Calculated properties

According to r2SCAN+rVV10, LaAsOSe$_2$ [P4/nmm] has a band-gap shift per unit pressure of -18.9 meV/GPa, a calculated hydrostatic deformation potential of the gap (dE_g/dlnV) of 1.09 eV, a calculated direct-gap volume deformation potential a$_V$ of 0.90 eV and a B of 57.9 GPa.
According to r2SCAN+rVV10, MnCuNaTe$_3$ [P2$_1$/m] has a net magnetic moment μ of 0.5 μB per atom.
According to r2SCAN+rVV10, ordered MgTe$_{0.75}$Se$_{0.25}$ [P$\bar{4}$m2] has a number of 5s electrons per tellurium atom in filled states of 1.9, an occupied Te 5s band center relative to the valence band maximum of -9.85 eV, a number of 5p electrons per tellurium atom in filled states of 5.3, an occupied Te 5p band center relative to the valence band maximum of -1.35 eV, a number of 4p electrons per selenium atom in filled states of 5.4 and an occupied Se 4p band center relative to the valence band maximum of -1.94 eV.
At the HSE06 level, Al$_4$Sc$_2$Sr$_6$O$_{15}$ [C2] shows a calculated band gap of 5.8 eV.
According to r2SCAN, NbV3C2 [Imma] has a Re ε$_r$ at 633 nm wavelength of 3.1 and an imaginary dielectric function ε$_2$(633 nm) of 22.
According to r2SCAN, CuRh$_4$Hf$_5$ [P4/mmm] has a ħω_p of 5.16 eV, a root-mean-square Fermi velocity of 4.67 ×10⁵ m/s, a ρ·λ of 9.16 ×10⁻¹⁶ Ω m², a minimum plasma frequency of 3.11 eV, a ħω_p (max) of 5.93 eV and a resistivity × MFP along the best axis of 6.97 ×10⁻¹⁶ Ω m².
According to r2SCAN+rVV10, SnCaP [P4/nmm] has a Re ε$_r$ at 633 nm wavelength of 7.2 and an imaginary dielectric function ε$_2$(633 nm) of 7.8.
At the r2SCAN level, PtAgSbO$_6$ [P$\bar{3}$1c] shows a logarithmic volume derivative of the magnetic moment of -4.39 and a B of 104 GPa.
According to r2SCAN, NiMo$_2$Ti$_3$ [P4/mmm] has a formation energy of -0.2 eV per atom.
According to r2SCAN, ordered Ba$_{0.5}$Ca$_{2.5}$Zn$_2$ [P4/mmm] has an avg. Bader charge (Ca) of 1.18 e and an avg. Bader charge (Zn) of -1.45 e.
According to r2SCAN+U, OsCoSrO$_6$ [P312] has a formation energy of -1.7 eV per atom.
At the r2SCAN level, Mo$_2$WTi$_3$B$_4$ [Amm2] shows a ħω_p of 3.91 eV, a root-mean-square Fermi velocity of 4.41 ×10⁵ m/s, a ρ·λ of 14.7 ×10⁻¹⁶ Ω m², a minimum plasma frequency of 3.04 eV, a ħω_p (max) of 5.23 eV and a resistivity × MFP along the best axis of 8.38 ×10⁻¹⁶ Ω m².